Simulation summary

crystal; space group; case; functional; remark; result
Al4 Ta1 Ti1(010) surface; Amm2; 7.8 Å film; DFT-PBE; -; WF 4.06 eV
C2 Nb1 Ta1(110) surface; P4/mmm; 8.9 Å film; DFT-PBEsol; -; WF 3.60 eV
Mo2 N5 Nb2 Ti1; P3m1; -; PET-OMat-S (machine-learned potential); -; E_form -0.94 eV atom⁻¹
fcc Ir; Fm-3m; neutral Ir interstitial, 27-atom cell; DFT-PBEsol; -; largest host-atom relaxation distance 0.371 Å
Al7 Ba1 Ca1 Ga1; P2; -; MACE-MPA-0 (machine-learned potential); -; E_form -0.23 eV atom⁻¹
delta-AuSn; -; V_Au (q = 0) center, 32-atom cell; DFT-PBE; -; "average outward relaxation of the first-neighbor shell around the defect -0.106 Å; largest host-atom relaxation distance 0.187 Å"
Ga3AlN4; P-43m; -; DFT-PBEsol; -; unit cell dimension a 4.466 Å
Au1 Pd1 Sn8; C222; -; DFT-PBEsol; -; average volume per atom 24.1 Å³ per atom
LiSbSe2; I41/amd; -; DFT-PBE; doubtful: it includes the strain energy of another functional's geometry; E_form -0.63 eV atom⁻¹
Te2 W1; -; sheet; optB86b-vdW; -; E_vac − E_VBM 4.87 eV
Ca1 F4 Sr1; P4/mmm; -; DFT-PBE; -; average volume per atom 15.3 Å³ per atom
Nb1 W2(100) surface; Fmmm; 4.8 Å film; DFT-r2SCAN; doubtful: it includes the strain energy of another functional's geometry; γ_surf 3.62 J/m2